According to optB88-vdW, cubic BaNbO3 (at 6 GPa) has a computed E_gap of 0.0 eV.
According to DD-r2SCANH, C2N2Se2Sn (#2) (on the lattice of SnC2N2S2) has a computed E_gap of 3.1 eV.
At the rMS-RPBEl level, RhV (#123) (at 12 GPa) shows a computed E_gap of 0.0 eV.
According to PBEsol, BCo (#141) (-1% biaxial strain in the (001) plane) has a computed E_gap of 0.0 eV. As measured, unstrained BCo (Pnma) has a band gap of 0 eV (a metal, no gap).
According to rev-vdW-DF2, Zr3SnSe6Te2 (P1) has a computed E_gap of 0.0 eV.
At the DD-RSH-CAM level, Al2S2Se3Zn2 (#164) shows a computed E_gap of 1.6 eV.
According to PBEsol, FeRh4AuGa2 (P4/mmm) (-1.5% biaxial strain in the (001) plane) has a computed E_gap of 0.0 eV.
According to PBEsol, Ba2HfNbO6 (#225) (+3% biaxial strain in the (111) plane, other dimensions held) has a computed E_gap of 0.0 eV.
According to PBEsol, C8CrTa4WZr2 (#2) (+1.5% biaxial strain in the (001) plane) has a computed E_gap of 0.0 eV.
According to revTPSS, O8Pd4Sr (#166) has a computed E_gap of 0.0 eV.
At the optPBE-vdW level, TiNbPd8 (P4/m) (at 2 GPa) shows a computed E_gap of 0.0 eV.
According to HSE06, Cu2CoSe3 (Pmmn) has a computed E_gap of 0.0 eV.